Formula	Symmetry	Theory	Mean distance from P to its 4 nearest neighbours [Å]
K₂Mg₂SbP	Imma	PBEsol	2.630